Calculated properties

MACE-MPA-0+D3(BJ) (machine-learned potential) run on ordered Hf0.25Zr0.5Ti0.25S2 [C222] finished: mean atomic volume = 21.6 Å3/atom
MACE-MPA-0 (machine-learned potential) run on ordered Hf0.5Zr0.5Si [P21/m] finished: mean atomic volume = 17.3 Å3/atom